{"compound": "TiSmGe", "space_group": "I4/mmm, #139", "method": "HISS", "theoretical band gap [eV]": 0.00}
{"compound": "Zn2SnMgO4", "space_group": "Cm, #8", "system": "(010) slab, 8.4 Å thin film", "method": "HSE12", "remark": "doubtful: the cells may differ in a second way, such as a distortion that only some of them made, so their differences needn't come from the stated change", "theoretical band gap [eV]": 2.17}
{"compound": "FeAs2O", "space_group": "Pmc21", "system": "neutral Cu interstitial, 32-atom cell, from the pure elements", "method": "rVV10", "E_f [eV]": 0.94}
{"compound": "Al2Cu12MgLi", "space_group": "Imm2, #44", "method": "PET-OMAD-S (machine-learned potential)", "V/N [A^3/atom]": 12.0}
{"compound": "Rh4ScMg", "space_group": "F-43m, #216", "system": "Cd_Mg defect, sublattice concentration 1/4", "method": "BEEF-vdW", "density of states N(E) averaged over approximately EF ± 0.4 eV [states/eV per atom]": 0.952}
{"compound": "CaMg2PBi", "space_group": "P3m1", "system": "(11-20) surface, 8.9 Å film", "method": "HISS", "ionization potential [eV]": 4.66}
{"compound": "CuAg2", "space_group": "C2/m, #12", "method": "DFT (PBEsol)", "density of states N(E) averaged over approximately EF ± 0.4 eV [states/eV per atom]": 0.293}
{"compound": "PtSnTi2Se8", "space_group": "C2/m, #12", "system": "freestanding sheet, 2-layer slab", "method": "r2SCAN+D3(BJ)", "cleavage energy Ecl [J/m^2]": 0.38}
{"compound": "Sn2Cu", "system": "slab model of the (001) surface, film thickness ~12 Å", "method": "HSE06 hybrid DFT", "workfunction [eV]": 4.53}
{"compound": "SnIn2Br2I2", "space_group": "P-1, #2", "method": "HISS", "theoretical largest spacing between adjacent energy levels near the Fermi level [eV]": 1.817, "theoretical HOMO-LUMO gap [eV]": 1.817}
{"compound": "lisiguangite (BiPtCuS3)", "method": "HISS", "theoretical band gap [eV]": 1.81}
{"compound": "rhombohedral FeBiO3", "space_group": "R3c, #161", "system": "Ta_Bi defect, sublattice concentration 1/8", "method": "PBEsol+DMFT", "long-time d-shell moment in the paramagnet (maximum over sites) [μB]": 4.759, "maximum short-time (τ = 0) d-shell moment [μB]": 4.782}
{"compound": "Pt10SeS7", "space_group": "P1, #1", "method": "PET-MAD-S 1.6 (machine-learned potential)", "bulk elastic modulus [GPa]": 149}
{"compound": "NiPt3La2Si4", "space_group": "P-4m2, #115", "system": "Pt_La⁰ defect, 30-site supercell, all Δμ = 0 relative to the elemental phases", "method": "r2SCAN+SOC", "remark": "doubtful: it includes the strain energy of another functional's geometry", "E_f [eV]": 3.98}
{"compound": "Ga4Co3", "space_group": "R-3m, #166", "method": "DFT (PBEsol)", "ΔHf [eV atom⁻¹]": -0.31}
{"compound": "Sn6CuAu2Ni3", "space_group": "P-3m1, #164", "system": "(10-10) slab, 7.0 Å thin film", "method": "PET-OMat-S (machine-learned potential)", "specific surface energy [J/m^2]": 0.76}